First-principles data

Task: estimate the PBEsol result for a neutral Ag vacancy (VAg) in Ag4Cu (C2/m) (30-atom simulation cell) (remark: doubtful: it relaxed to a cell whose proportions differ from the given one's by over 8%).
Answer: density of states within about 0.4 eV of the Fermi level 0.272 states/eV per atom

Q: What does LDA give for ZrFe6P4 (P-6m2)?
A: The density of states within about 0.4 eV of the Fermi level is 0.768 states/eV per atom.

Q: What does r2SCAN give for a neutral Al vacancy (VAl) (next to 6 Al, 2 Ru and 4 W) in W2RuCuAl4 (Pmm2) (32-atom simulation cell)?
A: The density of states within about 0.4 eV of the Fermi level is 0.463 states/eV per atom.

Task: estimate the r²SCAN+SOC result for Hf3InP (Cmcm).
Answer: density of states within about 0.4 eV of the Fermi level 0.605 states/eV per atom

Task: estimate the PBEsol result for Pb substituting for Al (PbAl) (14-fold site) in PtNi2Al3 (P4/mmm) (substitution level 1/12).
Answer: density of states within about 0.4 eV of the Fermi level 0.400 states/eV per atom

Q: What does HSE06 give for In substituting for Pd (InPd) in PdCuZn2 (P4/mmm) (substitution level 1/8)?
A: The density of states within about 0.4 eV of the Fermi level is 0.240 states/eV per atom.

Task: estimate the PBEsol result for As substituting for P (AsP) (3-fold site) in Sr3Ag2Zn2P4 (P-3m1) (substitution level 1/12).
Answer: density of states within about 0.4 eV of the Fermi level 0.126 states/eV per atom

Q: What does SG4 give for γ-TiAl (P4/mmm)?
A: The density of states within about 0.4 eV of the Fermi level is 0.904 states/eV per atom.

Task: estimate the r²SCAN+rVV10 result for WRh8 (I4/mmm).
Answer: density of states within about 0.4 eV of the Fermi level 0.956 states/eV per atom

Task: estimate the PBEsol result for a neutral Al vacancy (VAl) in MgInAl (I4mm) (27-atom simulation cell).
Answer: density of states within about 0.4 eV of the Fermi level 0.421 states/eV per atom

Q: What does PBEsol give for Zn substituting for Si (Zn_{Si}) in V3Si (C2) (substitution level 1/8)?
A: The density of states within about 0.4 eV of the Fermi level is 0.939 states/eV per atom.

Q: What does r2SCAN give for a neutral Pt vacancy (VPt) in C15 PuPt2 (24-atom simulation cell)?
A: The density of states within about 0.4 eV of the Fermi level is 1.224 states/eV per atom, the spin polarisation near the Fermi level is 62.64 %, the net spin moment of the cell is 41.76 μB and the largest spin moment on one atom is 5.210 μB.

Task: estimate the r²SCAN+SOC result for a neutral Cd vacancy (VCd) (site 4 of 4) in Cd4SnS3Te2 (Cm) (30-atom simulation cell).
Answer: density of states within about 0.4 eV of the Fermi level 0.211 states/eV per atom

Q: What does r²SCAN+SOC give for Hg substituting for Ga (HgGa) (11-fold site) in TiIrGa5 (P4/mmm) (substitution level 1/20) (remark: doubtful: the cells may differ in a second way, such as a distortion that only some of them made, so their differences needn't come from the stated change)?
A: The density of states within about 0.4 eV of the Fermi level is 0.361 states/eV per atom.

Task: estimate the OFR2 result for Li2OsCl6 (R-3).
Answer: density of states within about 0.4 eV of the Fermi level 0.429 states/eV per atom, spin polarisation near the Fermi level -93.00 % and largest spin moment on one atom 1.423 μB

Task: estimate the GAM result for Hf substituting for Zr in Zr2Ti3CrN6 (P-1) (1 in 4).
Answer: density of states within about 0.4 eV of the Fermi level 0.467 states/eV per atom, spin polarisation near the Fermi level 5.30 %, net spin moment of the cell 3.945 μB and largest spin moment on one atom 2.552 μB

Task: estimate the r2SCAN result for Hf4InGeN2 (P-6m2).
Answer: density of states within about 0.4 eV of the Fermi level 0.359 states/eV per atom

Task: estimate the v2-sregTM result for a neutral H interstitial in W3VS5Se3 (P3m1) (36-atom cell).
Answer: density of states within about 0.4 eV of the Fermi level 0.141 states/eV per atom, spin polarisation near the Fermi level -6.30 %, net spin moment of the cell 1.403 μB and largest spin moment on one atom 0.454 μB

Q: What does HSEsol give for Cl substituting for S (site 5 of 5) in Sn4S5SeTe2 (Pm) (1 in 10)?
A: The density of states within about 0.4 eV of the Fermi level is 0.185 states/eV per atom.

Task: estimate the PBEsol result for Al substituting for Ge (9-fold site) in Ca5Ge3 (I4/mcm) (1 in 12).
Answer: density of states within about 0.4 eV of the Fermi level 0.490 states/eV per atom

Q: What does HSE06 give for Ti2TaCo3 (Imma)?
A: The density of states within about 0.4 eV of the Fermi level is 0.372 states/eV per atom.

Q: What does HSE06 give for BaSrCu2Ge6 (Amm2)?
A: The density of states within about 0.4 eV of the Fermi level is 0.194 states/eV per atom, the highest zone-centre vibration of the computed cell is 216.1 cm⁻¹ and the energy of mixing from SrCuGe3 and BaCuGe3 in the I4mm structure is 1.809 meV/atom.

Q: What does r2SCAN give for a neutral W vacancy (VW) in TiTaWRu (P4mm) (32-atom simulation cell)?
A: The density of states within about 0.4 eV of the Fermi level is 0.649 states/eV per atom.

Q: What does r2SCAN give for Ag substituting for Al (AgAl) in MnAl (Pm-3m) (substitution level 1/16)?
A: The density of states within about 0.4 eV of the Fermi level is 0.508 states/eV per atom, the spin polarisation near the Fermi level is -37.79 %, the net spin moment of the cell is 53.26 μB and the largest spin moment on one atom is 3.505 μB.

Task: estimate the r²SCAN+D3(BJ)-ATM result for a neutral O interstitial in TiNbV (P4/nmm) (24-atom cell).
Answer: density of states within about 0.4 eV of the Fermi level 1.246 states/eV per atom

Task: estimate the r2SCAN result for Na substituting for Ta (NaTa) in TaPd2 (Immm) (substitution level 1/9).
Answer: density of states within about 0.4 eV of the Fermi level 0.548 states/eV per atom

Task: estimate the r2SCAN result for In substituting for Sc (next to 3 As and 2 S) in Sc8As4S3 (C2/m) (6.25% In).
Answer: density of states within about 0.4 eV of the Fermi level 0.393 states/eV per atom

Q: What does r2SCAN give for a neutral Mg antisite on the La site (MgLa) in MgLaSn6 (P4/mmm) (32-atom simulation cell)?
A: The density of states within about 0.4 eV of the Fermi level is 0.434 states/eV per atom.

Task: estimate the vdW-DF-C09 result for CoNi2Sb (P4/mmm).
Answer: density of states within about 0.4 eV of the Fermi level 0.952 states/eV per atom

Task: estimate the MS-PBEl result for La4GeAs2 (I-42d).
Answer: density of states within about 0.4 eV of the Fermi level 0.794 states/eV per atom

Task: estimate the r²SCAN+D3(BJ) result for a neutral Mg vacancy in MgLaSn (P63/mmc) (36-atom cell).
Answer: density of states within about 0.4 eV of the Fermi level 0.487 states/eV per atom

Q: What does MS-PBEl give for Te substituting for Cl (Te_{Cl}) in Cs2NaVCl6 (Fm-3m) (16.7% Te doping)?
A: The density of states within about 0.4 eV of the Fermi level is 0.107 states/eV per atom, the spin polarisation near the Fermi level is 96.85 %, the net spin moment of the cell is 1 μB and the largest spin moment on one atom is 1.802 μB.